Simulation summary

We ran r²SCAN+rVV10 on the etch step (*Ge)2(*GeH)Ge(OCH3) + HF(g) → (*Ge)2GeF(OCH3) + *GeH2 (HF breaking the Ge-Ge dimer bond) on Ge(100)-(2×1), with one H on each dimer atom (1.28 nm² cell) and found that its bond length d_Ge–F in the product for the bond formed in the reaction is 1.77 Å and its bond length d_Ge–H in the product for the bond formed in the reaction is 1.52 Å.